Simulation summary

Crystal; Symmetry; Case; Functional; Remark; Result
atomic Ni incorporated interstitially in silicon-rich a-SiN:H ([H] = 13 at.%); -; total cell charge -1, mean over cells of the lowest-energy site; r2SCAN; "this method missed its lab check; the glass is a bond-switching model; charge or spin leaves the guest in some cells"; separation of the nickel atom from its closest neighbor 1.88 angstrom
an extra Ni atom in amorphous Zn2SiO4; -; charge +2, mean over cells' lowest sites; r2SCAN; "this method missed its lab check; a learned potential made the glass"; separation of the nickel atom from its closest neighbor 1.96 angstrom
an extra Ni atom in amorphous SiOₓ with x = 1.75; -; charge 0, mean over cells' lowest sites; r2SCAN; "this method missed its lab check; the glass is a bond-switching model"; separation of the nickel atom from its closest neighbor 1.98 angstrom
germanium; Fd-3m; Ni substituting for Ge at an undissociated screw dislocation, Burgers vector 1/2⟨110⟩, line along ⟨110⟩, core structure: glide set, reconstructed with a double period, one defect per 16.1 Å of line; r2SCAN; -; "dNN(Ni) at the dislocation core, q = -1 2.29 angstrom; Loewdin partial charge of the nickel atom at the dislocation core, for overall defect charge -1 0.54 e; Hirshfeld moment on the Ni atom at the dislocation core (q = -1) 0.22 μB; distance r from the core center, most stable site, charge state -1 3.0 angstrom; percentage excess in Voronoi volume, in the pristine core, at its preferred site in charge state -1 5.4 %"